1. SrCuScS3 (Cmcm): DFT-r2SCAN E above hull 0.0 meV/atom, cohesive energy per atom 4.96 eV atom⁻¹, density ρ 4.03 g/cm³
2. spiroffite (Mn2Te3O8): r²SCAN+U E above hull 0.0 meV/atom, density ρ 4.99 g/cm³, formation energy E_f calculated with spin–orbit coupling (SOC) -1.493 eV atom⁻¹
3. Zn2AlO2N (Cmc2_1): DFT-r2SCAN E above hull 10 meV/atom, cohesive energy per atom 4.53 eV atom⁻¹, density ρ 5.00 g/cm³
4. CdPtCl6 (P-31c): r²SCAN+rVV10 E above hull 0.0 meV/atom, cohesive energy per atom 2.90 eV atom⁻¹, density ρ 4.36 g/cm³, formation energy E_f calculated with spin–orbit coupling (SOC) -0.995 eV atom⁻¹